formula & symmetry & functional & mh* (harmonic average over directions) [m₀] \\
\hline
Zn5S4Te & I-4 & r²SCAN & 0.382 \\